DFT results

We ran transition-state theory on rev-vdW-DF2//r2SCAN+rVV10 on dicarbonyl(cyclopentadienyl)(ethyl)ruthenium adsorbed on amorphous SiO2 with 4.1 OH per nm² (1.45 nm² cell, gas at 10 Pa) (remark: not checked against measurements; one patch of a glass that a learned potential made; the slab has a lower form) and found that its log10 θeq of the intact molecule at 250 °C, neglecting reactions is -6.9.

We ran transition-state theory on HSE06-D3(BJ)//r2SCAN+rVV10 on HfCl4 adsorbed on a full inhibitor layer of 1,2-ethanedithiol (bound by ethanedithiol + NH2* → C2H5S2* + NH3; 3.4 per nm²), less one molecule per cell, on amorphous Si3N4 with 4.3 NH2 and 4.3 NH per nm² (1.16 nm² cell, gas at 10 Pa) (remark: not checked against measurements; one patch of a glass that a learned potential made; the reference layer relaxed to a lower form; the slab has a lower form; with estimated vibrations) and found that its log10 θeq of the intact molecule at 250 °C, neglecting reactions is 0.0.

We ran transition-state theory on rev-vdW-DF2//r2SCAN+rVV10 on HfCl4 adsorbed on a full inhibitor layer of butanoic acid (bound by nPrCOOH → C4H7O* + O* + ½ H2; 4.0 per nm²) on bare tungsten(110) (lateral cell area 1.48 nm², under 10 Pa of gas) (remark: not checked against measurements; with estimated vibrations) and found that its log10 θeq of the intact molecule at 250 °C, neglecting reactions is -6.0.

We ran transition-state theory on rev-vdW-DF2//r2SCAN+rVV10 on MoO2Cl2 adsorbed on a full inhibitor layer of acetylacetone (enol) (bound by Hacac + OH* → C5H7O2* + H2O; 3.3 per nm²), less one molecule per cell, on amorphous HfO2 with 6.7 OH/nm² (lateral cell area 1.19 nm², under 10 Pa of gas) (remark: not checked against measurements; one patch of a glass that a learned potential made; with estimated vibrations) and found that its log10 θeq of the intact molecule at 400 °C, neglecting reactions is -7.2.

We ran transition-state theory on optB88-vdW//r2SCAN+rVV10 on (ethylcyclopentadienyl)(pyrrolyl)ruthenium adsorbed on a full inhibitor layer of acetylacetone (enol) (bound by Hacac → C5H7O2* + ½ H2; 2.5 per nm²) on bare ruthenium(0001) (lateral cell area 1.57 nm², under 10 Pa of gas) (remark: not checked against measurements; with estimated vibrations) and found that its log10 θeq of the intact molecule at 250 °C, neglecting reactions is -4.1.

We ran transition-state theory on r2SCAN+rVV10 on Si2Cl6 adsorbed on TiN (100), bare (lateral cell area 1.16 nm², under 10 Pa of gas) (remark: not checked against measurements; the adsorbed molecule has a nearly broken bond) and found that its log10 θeq of the intact molecule at 250 °C, neglecting reactions is 0.0.

We ran transition-state theory on rev-vdW-DF2//r2SCAN+rVV10 on SiH2Cl2 adsorbed on amorphous Al2O3 with 7.2 OH/nm² (lateral cell area 1.11 nm², under 10 Pa of gas) (remark: not checked against measurements; includes a surface proton's move; one patch of a glass that a learned potential made; the slab has a lower form) and found that its log10 θeq of the intact molecule at 250 °C, neglecting reactions is -5.5.

When (cyclopentadienyl)tris(dimethylamido)hafnium adsorbed on a full inhibitor layer of hexanethiol (bound by HexSH → C6H13S* + ½ H2; 6.1 per nm²) on bare copper(111) (lateral cell area 1.48 nm², under 10 Pa of gas) is calculated with transition-state theory on optB88-vdW//r2SCAN+rVV10 (remark: not checked against measurements; with estimated vibrations), the log10 θeq of the intact molecule at 250 °C, neglecting reactions is -9.8.